Task: estimate the DFT-r2SCAN result for Bi replacing Ge at the 90° Lomer dislocation in cubic germanium (Fd-3m) (Burgers vector 1/2⟨110⟩, line along ⟨110⟩, glide plane (001), core structure: 5/7 ring, one defect per 16.1 Å of line) (remark: the crystal between the cell's cores is strongly sheared).
Answer: Bi nearest-neighbour distance at the dislocation core (q = +1) 2.77 Å, Löwdin Q(Bi), core site, charge state +1 0.28 e, lowest-energy site to core center distance (q = +1) 2.8 Å and excess Voronoi cell volume in the defect-free core at its preferred segregation site (charge state +1) 22.3 %